Calculated properties

| compound | space group | system | theory | remark | result |
|---|---|---|---|---|---|
| cyclo[C(CCH₃)CHCH(O)CHCH]_ads → cyclo[C(CCH₂)CHCH(O)CHCH]_ads + H_ads at the ruthenium (101̄1) surface | - | - | optB88-vdW//rev-vdW-DF2 | not checked against measurements | ΔE_rxn (species adsorbed separately) -0.23 eV |
| HfZrO4 | Pc | Pt on Hf's site, net spin 1 μB at charge -5 and 0 μB at charge -6 | hybrid DFT (HSE06) | it has rearranged away from the named sites; one charge is never the lowest (negative U); an unsure charge correction; the host also self-traps holes; such energies were too low in their lab check | vertical emission energy for recombination of a valence band hole with the defect in charge state -6 3.18 eV; optical ionization energy (vertical) for hole detrapping from charge -5 5.25 eV |
| silicon-I | - | substitutional In impurity (In_Si), net spin 1 μB at charge 0 and 0 μB at charge -1 | DD-r2SCAN | depends on the cell's size | mass-weighted structural difference ΔQ = (Σ mi ΔR_i²)^½ between charge states 0 and -1 0.57 amu^½ Å; maximum ionic displacement between the 0 and -1 charge states 0.03 Å |
| bare copper(111) | - | reaction [C4H9O3P]H* + RuO4 → [C4H9O3P]RuO3(OH)* at a full inhibitor layer of butylphosphonic acid (bound by BuPO3H2 → PC4H10O3* + ½ H2; 5.4 per nm²), less one molecule per cell,, 1.48 nm² cell | optB88-vdW//r2SCAN+rVV10 | not checked against measurements; the reference layer relaxed to a lower form | adsorbed-product state energy with respect to the isolated reactants -1.31 eV |
| Ga₂O₃ in the amorphous state | - | O atom (bonded to 3 Ga; 3.17 Å from the defect) at interstitial H (charge -1; as a hydroxyl; nearest metals Ga at 2.5 Å, Ga at 2.5 Å, Ga at 2.6 Å, Ga at 2.7 Å and Ga at 2.7 Å) | DFT (r2SCAN) | such values missed their lab check; a learned potential made the glass; metals trap two of the electrons, and in HSE06 such forms are almost never as stable as charge +1; includes a lasting rearrangement of the glass | ¹⁷O C_Q 5.70 MHz; EFG asymmetry parameter η 0.27 |
| bixbyite indium oxide | - | Sb substitutional on In (Sb_In), in its lowest form at each charge | DFT (r2SCAN) | not checked against measurements | V_rel (q = +2, EF = VBM) -0.7 Å3; relaxation volume in charge state +2 with the Fermi level at the conduction band minimum 10.1 Å3; dE_f/dε_∥ ((001) biaxial strain, tension positive, charge state +2, EF = E_VBM) 8 meV/%; dE_f/dε for uniaxial stress ∥ [110] (ε > 0 in tension, q = +2, EF = E_VBM, min. over orientations) -17 meV/%; upper limit over orientations of the formation energy vs. tensile strain slope, uniaxial stress along [110], charge +2, Fermi energy at the valence band edge 22 meV/% |
| Si0.5Ge0.5(100)-(2×1), with one H on each dimer atom | - | reaction Si-H* + SiH2Cl2 → Si-Cl* + SiH3Cl, 1.22 nm² cell | rev-vdW-DF2//r2SCAN+rVV10 | r2SCAN+rVV10 missed its lab check on barriers; one random arrangement of the alloy | activation barrier relative to the adsorbed state 1.34 eV; apparent activation energy relative to the separated reactants 1.05 eV |
| bare W(100) | - | one impact of a neutral 15 eV He atom, incident along the normal, on a line that passes 1.29 Å from W at the top and 1.64 Å from W at the top, slab at 0 K, at the moment of the greatest force on the projectile | PBEsol on r2SCAN geometries | not checked against measurements; one trajectory, not a mean | potential energy with respect to the substrate at rest and the projectile at infinite separation 11.03 eV |
| H interstitial near the amorphous HfO₂/amorphous In₂O₃ interface | - | 5.4 Å into the amorphous HfO2 from interface 2, bonded to 1 O at charge +1, bonded to 2 Hf at charge -1 | TASK | one site in one model; shallow levels aren't counted | lowest-formation-energy charge state across the whole amorphous In₂O₃ band gap 1 e |
| CH₃CH(C)CH₃(ads) → CH₃C(C)CH₃(ads) + H(ads) on NiAl(110) with mixed Al/Ni termination | - | - | harmonic transition-state theory on r2SCAN+rVV10//rev-vdW-DF2 | the same calculation in rev-vdW-DF2 missed its lab check on barriers | log10(k1/s⁻¹), forward step, T = 200 °C 7.1; log10(k1/s⁻¹), forward step, T = 300 °C 8.2; log10(k1/s⁻¹), forward step, T = 400 °C 9.0; common logarithm of the rate constant of the back reaction in s⁻¹ per site, at 300 °C and unit coverages 5.7 |
| hydroxylated monoclinic ZrO2(-111), with 4.5 bridging OH per nm², after adsorbing 4.5 HCl per nm² | - | 1.33 nm² cell | r2SCAN+rVV10 | a rebuilt layer, which a real surface needn't reach | valence band maximum of the slab relative to vacuum -7.70 eV; E_LUMO − E_vac of the slab -3.80 eV |
| the aqueous equilibrium C6H9N3O2 ⇌ C6H8N3O2⁻ + H⁺ | - | ligand, in any protonation state: L-histidinate | DLPNO-CCSD(T)/CBS//B3LYP-D4 plus ωB97M-V/SMD solvation with no outer waters and a literature proton hydration energy | the same calculation in ωB97M-V/SMD missed its lab check; the method's mean absolute error on like measurements is 3.2 log units | ionisation constant pKa at 25 °C 12.2 |
| a free-standing (111) film of 5 cation layers cut from polar orthorhombic (Pca21) HfO2 | - | polar axis c, with 5 H2O taken up on each face per 45 Å² cell | LDA on r2SCAN+rVV10 geometries | not checked against measurements | parent-crystal ΔE vs. bulk monoclinic (P21/c) 48.6 meV per cation |
| clean (111) surface of rhodium | - | C atom (bonded to 2 H, and to 3 Rh of the surface) of intact adsorbed CH2, coverage 1.01 per nm² | PBEsol ΔSCF on r2SCAN+rVV10 geometries | at best metastable, as a reacted form is lower | C 1s core-level binding energy relative to EF (calibrated against one experimental peak) 283.86 eV |
| ZnTe | F-43m | Sb on Te's site at the intrinsic stacking fault on (111), charge -1 | PBEsol on r2SCAN geometries | not checked against measurements | dopant segregation energy at the site closest to the fault plane, taken from the side of the polar fault with the lower dopant energy, negative values meaning segregation is favored 0.026 eV; minimum segregation energy over sites near the planar fault, for the side of the polar fault on which the defect has the lower energy, negative if bound to the fault 0.011 eV |
| Al₀.₇₅Sc₀.₂₅N (wurtzite), La content 16.7% of cation sites | - | (0001) film at +2% biaxial strain, one quasi-random Al28Sc12La8N48 cell | r2SCAN+rVV10 | - | mass density 4.103 g/cc; effective polar phonon wavenumber perpendicular to c 466 1/cm; ω_eff,∥ of the polar phonons (∥ c) 398 1/cm |
| amorphous SiO₂ with 4.1 OH groups/nm² | - | C atom (in C6H6N; bonded to H and 2 C; one of 5 alike) of the adsorbed product of the step OH* + aniline → NHPh* + H2O, coverage 0.69 per nm² | PBEsol ΔSCF on r2SCAN+rVV10 geometries | its lab check passed, but had no case like this; one small patch, and a learned potential made the glass; the surface is metastable, as it has a lower form; the product may have lower forms | C 1s XPS peak position on a binding-energy scale zeroed at the adsorbate-free surface's vacuum level and calibrated with one measured line 289.98 eV |
| a free-standing (10-10) film of 6 cation layers cut from wurtzite (P63mc) GaN | - | 2×1 cell, with 2 NH3 taken up on each face per 33 Å² cell | one-shot HSE06 on r2SCAN+rVV10 orbitals and geometries | not checked against measurements | specific surface energy (mean of both faces, relative to the crystal and free NH3 at 0 K) 0.0 J m-2; formation energy from bulk wurtzite (P63mc) and free NH₃ molecules at 0 K -4.6 meV per cation; E_ads per NH₃ on the clean slab (negative if exothermic) -1.875 eV |
| dissociative ionization of gaseous Ta(O)H into TaH + O⁺ + 2 e⁻ by electron impact | - | - | PBE0-D3(BJ)//ωB97X-D3(BJ) | not checked against measurements; includes a large, rough spin-orbit shift; a ground state's spin is unsure | minimum energy thermochemically required for the reaction at 0 K 21.94 eV |
| C₂H₂(ads) → CHC(ads) + H(ads) on Al-terminated θ-phase CuAl₂(001) | - | - | rev-vdW-DF2 | - | stretched C-H bond length in the TS geometry (bond breaking) 1.89 Å; magnitude of the imaginary frequency at the transition state in the rigid-slab approximation 581 1/cm; net Bader charge of the adsorbate at the transition state -2.27 e; ZPE correction to Ea,fwd -0.20 eV |
| amorphous In-Ga-Zn oxide (In:Ga:Zn = 1:1:4) | - | In atom (bonded to 4 O; 3.45 Å from the defect) at an O vacancy (charge +2; the missing O was bonded to 1 In, 1 Ga and 1 Zn; nearest metals In at 2.3 Å, Zn at 2.5 Å, Ga at 2.7 Å, In at 3.4 Å and In at 3.5 Å) | DFT (r2SCAN) | not checked against measurements; a learned potential made the glass; without the cell's charged background, about 0.2 eV higher per unit of positive charge; with the core hole its sign may differ | In 1s binding energy shift in the initial-state approximation, relative to the In mean in the pristine film 0.27 eV; defect-induced initial-state shift in the In 1s binding energy of the same atom -0.06 eV |
| the gas-phase reaction SiCl3OCH(CH3)2 → CH3CHCH2 + SiCl3OH | - | - | ωB97M(2)//PBE0-D3(BJ) | not checked against measurements | heat of reaction, ΔH, at 298 K 71.8 kJ mol⁻¹ |
| InGaZnO₄ in the amorphous state | - | O atom (bonded to 2 In, 1 Ga and 1 Zn; 2.55 Å from the defect) at interstitial H (charge -1; as H on metal; nearest metals Zn at 1.7 Å, In at 1.8 Å, Zn at 2.8 Å, In at 2.8 Å and Ga at 2.9 Å) | DFT (r2SCAN) | such values missed their lab check; a learned potential made the glass; usually not the lowest form at this charge | ¹⁷O C_Q -2.47 MHz; EFG asymmetry parameter η 0.38 |
| amorphous indium zinc oxide (In:Zn = 1:5 in atomic ratio) with interstitial fluorine | - | at a site where it rests at charge -1 as a fluoride ion, with F bonded to Zn at 1.99 Å, Zn at 2.15 Å, Zn at 2.15 Å, Fermi level at the conduction band minimum, against ½F2 | HISS | a learned potential made the glass; not checked against measurements; one site in one model | energy of formation for charge state -1 -3.52 eV |